Calculated properties

We ran r2SCAN+rVV10 on Mg4Te3Se (P-4m2) and found that its ρ is 3.70 g cm⁻³, its energy above the convex hull of competing phases is 19 meV per atom and its cohesive energy per atom is 3.31 eV/atom.
When Lu4SiSe3 (I4/mmm) is calculated with DFT (r2SCAN), the ρ is 8.87 g cm⁻³, the energy above the convex hull of competing phases is -36 meV per atom, the cohesive energy per atom is 5.34 eV/atom and the N(E_F) is 0.30 per eV per atom.
When Sn2CdBeP4 (I-4) is calculated with DFT (r2SCAN), the ρ is 4.44 g cm⁻³, the energy above the convex hull of competing phases is 28 meV per atom and the cohesive energy per atom is 3.33 eV/atom.
When Co3CrAs4 (Pm) is calculated with DFT (r2SCAN), the ρ is 7.76 g cm⁻³ and the cohesive energy per atom is 3.84 eV/atom.
We ran DFT (r2SCAN) on NiPtGe2 (P21/m) and found that its ρ is 11.11 g cm⁻³, its energy above the convex hull of competing phases is -11 meV per atom, its cohesive energy per atom is 4.90 eV/atom and its N(E_F) is 0.38 per eV per atom.
When CaNdAlO4 (I4mm) is calculated with hybrid DFT (HSE06), the ρ is 5.59 g cm⁻³ and the energy above the convex hull of competing phases is 10 meV per atom. In experiments on CaNdAlO4 (K2NiF4 type, I4/mmm), the density is 5.52 g/cm³.
We ran DFT (r2SCAN) on CuTmTe2 (P3m1) and found that its ρ is 7.35 g cm⁻³ and its energy above the convex hull of competing phases is 33 meV per atom.
We ran r2SCAN+U on CrP2O7 (P-1) and found that its ρ is 2.83 g cm⁻³ and its energy above the convex hull of competing phases is 28 meV per atom.
When CoTeO4 (P21/c) is calculated with DFT (r2SCAN), the ρ is 6.26 g cm⁻³, the energy above the convex hull of competing phases is 12 meV per atom and the cohesive energy per atom is 4.19 eV/atom.
When Ga2Au3Pt (Cmc21) is calculated with DFT (r2SCAN), the ρ is 15.13 g cm⁻³, the energy above the convex hull of competing phases is 60 meV per atom, the cohesive energy per atom is 3.84 eV/atom and the N(E_F) is 0.26 per eV per atom.
We ran DFT (r2SCAN) on Rh2Mg4Th (P42/mnm) and found that its ρ is 6.21 g cm⁻³, its energy above the convex hull of competing phases is -17 meV per atom, its cohesive energy per atom is 3.89 eV/atom and its N(E_F) is 0.46 per eV per atom.
We ran DFT (r2SCAN) on Hf4ZrC4 (C2/m) and found that its ρ is 11.21 g cm⁻³, its energy above the convex hull of competing phases is 17 meV per atom, its cohesive energy per atom is 7.88 eV/atom and its N(E_F) is 0.23 per eV per atom.
When Ba2ErV3O11 (P21/c) is calculated with r2SCAN+U, the ρ is 5.03 g cm⁻³ and the energy above the convex hull of competing phases is 11 meV per atom.
When SrW2O6 (C2/m) is calculated with r2SCAN+U, the ρ is 7.07 g cm⁻³ and the energy above the convex hull of competing phases is 80 meV per atom.
We ran DFT (r2SCAN) on Sc2RuSi2 (C2/m) and found that its ρ is 4.79 g cm⁻³, its energy above the convex hull of competing phases is 2 meV per atom, its cohesive energy per atom is 5.67 eV/atom and its N(E_F) is 0.55 per eV per atom.
We ran r2SCAN+rVV10 on Sn2ZnHgAs4 (I-4) and found that its ρ is 6.30 g cm⁻³, its energy above the convex hull of competing phases is 14 meV per atom and its cohesive energy per atom is 2.84 eV/atom.
We ran DFT (r2SCAN) on AgHg2GaSe4 (I-42m) and found that its ρ is 6.84 g cm⁻³, its energy above the convex hull of competing phases is 5 meV per atom and its cohesive energy per atom is 2.49 eV/atom.
We ran DFT (r2SCAN) on Pt3Au (Pm-3m) and found that its ρ is 20.57 g cm⁻³, its energy above the convex hull of competing phases is 49 meV per atom, its cohesive energy per atom is 5.07 eV/atom and its N(E_F) is 0.85 per eV per atom.
We ran DFT (r2SCAN) on Mg5Pr (P6/mmm) and found that its ρ is 2.83 g cm⁻³, its energy above the convex hull of competing phases is 45 meV per atom and its N(E_F) is 0.68 per eV per atom.
When defect chalcopyrite Ga2ZnTe4 is calculated with DFT (r2SCAN), the ρ is 5.50 g cm⁻³, the energy above the convex hull of competing phases is -16 meV per atom and the cohesive energy per atom is 2.78 eV/atom. Measurements on Ga2ZnTe4 (I-4) find a density of 5.67 g/cm³ (defect chalcopyrite, structure assignment uncertain).
We ran r2SCAN+rVV10 on Y2GeO5 (C2/c) and found that its ρ is 4.95 g cm⁻³, its energy above the convex hull of competing phases is 16 meV per atom and its cohesive energy per atom is 6.60 eV/atom. In the lab, Y2GeO5 (phase not stated) shows a density of 4.83 g/cm³.
When Y2HfO5 (Cmcm) is calculated with DFT (r2SCAN), the ρ is 5.84 g cm⁻³, the energy above the convex hull of competing phases is 50 meV per atom and the cohesive energy per atom is 7.43 eV/atom.
We ran DFT (r2SCAN) on Ti3Se4 (P63/m) and found that its ρ is 5.00 g cm⁻³, its energy above the convex hull of competing phases is -31 meV per atom, its cohesive energy per atom is 4.82 eV/atom and its N(E_F) is 0.38 per eV per atom.
We ran DFT (r2SCAN) on ZnCa3O4 (Cm) and found that its ρ is 3.40 g cm⁻³, its energy above the convex hull of competing phases is 151 meV per atom and its cohesive energy per atom is 5.06 eV/atom.